{"compound": "Ba4CdO6Sr", "space_group": "Pmmm, no. 47", "method": "PBEsol", "remark": "doubtful", "hole effective mass (harmonic mean over directions) [m_e]": 0.948}
{"compound": "GeO8Si2Sn", "space_group": "P1, no. 1", "method": "PBEsol", "remark": "doubtful", "hole effective mass (harmonic mean over directions) [m_e]": 3.344}